Computed values

We ran DFT-HSE06 on Y8PtSe4S3 [R-3m] and found that its theoretical band gap is 0.00 eV.
When Ti8PtSn2 [C2/m] is calculated with DFT-r2SCAN, the number of electrons in occupied 3d states per Ti atom is 2.9, the normalized first moment of the occupied Ti 3d projected density of states about EF is -1.39 eV, the number of electrons in occupied 5d states per Pt atom is 8.9, the normalized first moment of the occupied Pt 5d projected density of states about EF is -4.29 eV, the number of electrons in occupied 5s states per Sn atom is 1.4 and the normalized first moment of the occupied Sn 5s projected density of states about EF is -8.29 eV.